DFT results

Ni1 Ta7 (space group Im-3m), (110) plane strained biaxially by +0.75%; DFT (r2SCAN); density of states within about 0.2 eV of the Fermi level: 1.004 states/eV per atom; energy relative to the unstrained cell: 1.227 meV/atom; mean in-plane stress, positive in tension: 1.579 GPa